We ran DFT (LDA) on the (110) facet of MnCrNb₂ (space group No. 225) (10.8 Å thick film) (remark: doubtful: it includes the strain energy of another functional's geometry) and found that its surface formation energy is 3.16 J/m^2.